First-principles data

| Compound | Symmetry | Theory | Remark | Formation energy from the elements [eV atom⁻¹] |
|---|---|---|---|---|
| RuNbWV | F-43m, cubic | OFR2 | - | -0.09 |
| TiW2Si2C5 | R3m, rhombohedral | r2SCAN | - | 0.11 |
| NbTa2Ge6 | C222, orthorhombic | LDA | - | -0.37 |
| Al3IrMg2 | P63/mmc, hexagonal | optB86b-vdW | - | -0.44 |
| Mg2La4TlGaN2 | I4/mmm | LDA | doubtful: it includes the strain energy of another functional's geometry | -0.81 |
| TaRe2MoP4 | P3m1 | r2SCAN | - | -0.49 |
| Mg4Rb2KCsP4 | I4mm, tetragonal | vdW-DF2 | - | -0.77 |
| AlIrRuTi | F-43m, cubic | r2SCAN | - | -1.09 |
| RuZr3 | Immm, orthorhombic | MS-PBEl | - | -0.32 |
| Sn3Si2C3 | Fmm2, orthorhombic | BEEF-vdW | - | 0.62 |
| ZrHf2C2 | R-3m, rhombohedral | HSE06 | - | -0.88 |
| La3CAs | Pm-3m, cubic | r2SCAN+D3(BJ) | doubtful: it includes the strain energy of another functional's geometry | -0.66 |